Nb1 V3 W1 in C2/m was studied in DFT-r2SCAN, where its V–V nearest-neighbor distance equals 2.60 Å, its minimum vanadium–tungsten bond distance d_min equals 2.62 Å and its minimum niobium–vanadium bond distance d_min equals 2.66 Å.
Within DFT-r2SCAN, Ba2 O6 Sr1 U1 in R-3 is found to have a density ρ of 6.63 g/cc.
Within r²SCAN+rVV10, Ca7 N2 Sb3 in I4/mmm is found to have an ε2^inter(3 eV) of 5.1 and an ε2^inter(5 eV) of 11.
Within r²SCAN+rVV10, rock-salt lutetium bismuthide in Fm-3m is found to have a band center ε_6p − EF of occupied Bi states of -2.62 eV.